Calculated properties

Calculations on the (100) face of Y-Pd compound Y3Pd2 (P4/mbm) (film 15.4 angstroms in thickness) with r2SCAN+D3(BJ) yield a work function φ of 3.36 eV. Calculations on a (110)-oriented film of Ta-V-Mo compound Ta4VMo (approx. thickness 9 Å, Cr instead of the outermost V) with HSE06 yield a work function φ of 4.76 eV. Calculations on a (001)-oriented film of Cu-Al compound Cu2Al (approx. thickness 11 Å, Sn instead of the outermost Al) with HISS yield a work function φ of 4.65 eV. With HISS, we obtain for substitutional Mn on the Pd site (10-fold site) in a sheet of palladium tin selenide Pd5SnSe2 (substitution level 1/20) (remark: doubtful) a work function φ of 5.43 eV. Calculations on the (110) surface of CrPt5 (P4/mmm) (7.7 Å film) with r2SCAN+rVV10 yield a work function φ of 5.33 eV. Calculations on the (100) surface of YMn2Ge2 (I4/mmm) (3.9 Å film) with HSE06 (remark: doubtful) yield a work function φ of 4.03 eV. Calculations on the (10-10) face of Cu-Pd-Au-Sn compound CuPd6AuSn4 (P-3m1) (film 3.9 angstroms in thickness) with PBEsol yield a work function φ of 4.51 eV. With N12-SX, we obtain for a (110)-oriented film of Ca-Y-Ir compound CaYIr (approx. thickness 7 Å, Sr instead of the outermost Ca) (remark: doubtful) a work function φ of 2.41 eV. Calculations on rock-salt AmP (110) (film 10.0 angstroms in thickness) with HSEsol yield a work function φ of 3.43 eV. Calculations on the (100) face of zirconium nickel silicide ZrNi2Si2 (I4/mmm) (film 9.3 angstroms in thickness) with vdW-DF-cx yield a work function φ of 4.40 eV. Calculations on the (100) surface of La3PtTe2 (I4/mmm) (4.5 Å film) with rev-vdW-DF2 yield a work function φ of 2.92 eV. Calculations on the (10-10) surface of TaW6 (R-3) (6.8 Å film) with PBEsol yield a work function φ of 4.60 eV.